Computed values

| compound | symmetry | system | functional | mean nearest-neighbour distance [Å] | slab thickness between the outermost nuclei [Å] | smallest interatomic separation [Å] |
|---|---|---|---|---|---|---|
| SrI2(001) surface | Pnma, No. 62 | 12.8 Å thin film | PBE | 3.234 | 14.63 | 3.125 |
| In4Ni(110) surface | Ccce, No. 68 | 5.4 Å thin film | PBEsol | 2.576 | 3.049 | 2.401 |